We ran r2SCAN on O substituting for N (site 3 of 6) in Al2YSc3N6 (Pmm2) (with 16.7% oxygen) and found that its a is 3.095 Å, its length of lattice vector b is 4.527 Å, its length of lattice vector c is 9.413 Å, its average bond length at the dopant site (6 nearest neighbors) is 2.250 Å and its atomic volume change ΔΩ/Ω0 is -0.612 %.
We ran PBE on a neutral Ru antisite on the Al site in RuAl (ruthenium monoaluminide) (R-3m) ((111) biaxial strain ε = -1.5%, 32-atom cell, Ru-rich limit) (remark: doubtful: it includes the strain energy of another functional's geometry) and found that its ΔEf is 1.24 eV.
When a neutral Bi antisite on the Te site (next to 2 Bi and 1 Sb) in a sheet of BiSbTe3 (20-atom host supercell) is calculated with PBE (remark: doubtful), the E_vac − EF is 5.16 eV.
We ran PBE on O substituting for N in Ge3N4 (trigermanium tetranitride) (I-43d) (1 out of 16) and found that its substitution energy E_sub is -0.72 eV.
When a neutral Mo antisite on the W site (site 1 of 2) in MoW2TaN4 (P3m1) (32-atom host supercell) is calculated with LDA, the N(E) within ~0.4 eV of EF is 0.357 states/eV per atom.
When a neutral Zr vacancy in ordered Zr0.5Ti0.5H (P-4m2) (32-atom host supercell) is calculated with PBE, the N(E) within ~0.4 eV of EF is 0.663 states/eV per atom.
When the zinc-blende Si0.5Ge0.5(110) surface (H-terminated 5.9 Å slab) is calculated with rSCAN, the CBM depth below vacuum is 3.13 eV.
When a 2D sheet of gray arsenic (R-3m) (1-layer-thick film) is calculated with LDA, the CBM depth below vacuum is 4.05 eV.